{"formula": "ULiGeO5", "sg": "C2/c, monoclinic", "xc": "r2SCAN+U shifted to the HSE06 gap", "onset of direct absorption at 1 per μm [eV]": 5.12, "computed onset above band gap [eV]": 1.18, "onset of direct absorption at 10 per μm [eV]": 5.44, "direct absorption at 589 nm [per μm]": 0.00, "efficiency of an ideal solar cell 0.5 μm thick by direct absorption [%]": 0.0}
{"formula": "Ag5LaCl8", "sg": "I-4, tetragonal", "xc": "r2SCAN shifted to the HSE06 gap", "onset of direct absorption at 1 per μm [eV]": 4.05, "computed onset above band gap [eV]": 0.63, "onset of direct absorption at 10 per μm [eV]": 4.62, "direct absorption at 589 nm [per μm]": 0.00, "efficiency of an ideal solar cell 0.5 μm thick by direct absorption [%]": 0.1}